Simulation summary

[DFT (PBEsol)] RbScTe2 (No. 166), +1% [1-100] uniaxial strain (remark: doubtful): static dielectric constant = 16.1
[r²SCAN+D4] ordered In0.6Al0.4P (No. 119), (001) biaxial strain, ε = +2%: static dielectric constant = 11.4
[DFT (r2SCAN)] Zr2TiPt3GeSi2 (No. 44), shear strain of +2.25% between the [010] and [001] directions: static dielectric constant = 20.3
[DFT (PBEsol)] ordered Sc0.5In0.5N (No. 12): static dielectric constant = 47.0
[SOGGA] zinc oxide (No. 136) (remark: doubtful): static dielectric constant = 10.3; vs observed: ZnO (P63mc): static permittivity 8.75
[DFT (r2SCAN)] Mg2Sn2Se3Te (No. 8), (100) biaxial strain, ε = -2% (remark: doubtful): static dielectric constant = 87.4
[DFT (r2SCAN)] TlSbTeO6 (No. 149), (0001) biaxial strain, ε = -1%: static dielectric constant = 10.3
[DFT (PBEsol)] MgCd5S6 (No. 146), fixed MgCd5Se6 cell (remark: doubtful): static dielectric constant = 11.3
[DFT (r2SCAN)] Cs2K2OAt2 (No. 139), fixed Cs2Rb2OAt2 cell: static dielectric constant = 9.8
[DFT (r2SCAN)] CsGaS2-mC16 (C2/c): static dielectric constant = 7.8
[SOGGA11] Cu6AsN (Fm-3m) (remark: doubtful): static dielectric constant = 12.3
[DFT (PBEsol)] ilmenite CdSnO3 (R-3), +1.5% uniaxial strain along [11-20], other dimensions held (remark: doubtful): static dielectric constant = 13.4
[DFT (r2SCAN)] magnesium tantalate (No. 136), (001) plane strained biaxially by +3%, remaining dimensions unchanged: static dielectric constant = 41.8; vs observed: unstrained MgTa2O6 (P42/mnm): static permittivity 28 (ceramic, 298 K)
[DFT (PBEsol)] Sc2WN4 (No. 70) (remark: doubtful): static dielectric constant = 33.6
[DFT (PBEsol)] polar orthorhombic hafnia (No. 29), shear strain of +3.6% between the [100] and [010] directions: static dielectric constant = 22.6; vs observed: HfO2 (orthorhombic ferroelectric, Pca21): static permittivity 30 (approximate value, polycrystalline film)
[DFT (PBEsol)] K2HOCl (No. 11): static dielectric constant = 6.8
[DFT (PBEsol)] Sc2SrSnO6 (R3), on the lattice of Sc2CaSnO6: static dielectric constant = 15.0
[DFT (PBEsol)] NaCuSe (No. 63), pressure: 2 GPa: static dielectric constant = 11.0
[DFT (PBEsol)] Rb3CdH5 (No. 140), (001) biaxial strain, ε = +2.4%: static dielectric constant = 10.4
[DFT (PBEsol)] Ba2Nb2O7 (No. 12), +1.5% [010] uniaxial strain: static dielectric constant = 8.6
[DFT (PBEsol)] SrPdF6 (No. 225): static dielectric constant = 4.3
[DFT (PBEsol)] Rb2CaThO4 (No. 10), (010) biaxial strain, ε = +1.2%: static dielectric constant = 15.2
[DFT (PBEsol)] LaLu3N2Se2F2 (No. 8), (010) biaxial strain, ε = -1%: static dielectric constant = 15.2
[DFT (PBEsol)] BeMg3SeTe3 (No. 8): static dielectric constant = 8.7
[r²SCAN+D4] SiC2N4 (No. 224): static dielectric constant = 4.5
[DFT (PBEsol)] LaLuNSeF (No. 12): static dielectric constant = 14.0
[DFT (r2SCAN)] In2CN2O2 (No. 194): static dielectric constant = 18.6
[DFT (PBEsol)] CsRb2WO3F3 (R3): static dielectric constant = 7.9
[DFT (r2SCAN)] BeCd3S4 (No. 215), (001) biaxial strain, ε = +1%: static dielectric constant = 9.1
[r²SCAN+D3(BJ)-ATM] 2H-YCuO2 (No. 194), +0.8% [0001] uniaxial strain: static dielectric constant = 10.2
[DFT (PBEsol)] LiSr2AgO4 (No. 123) (remark: doubtful): static dielectric constant = 13.9
[DFT (PBEsol)] Sc2InYN4 (No. 10) (remark: doubtful): static dielectric constant = 53.1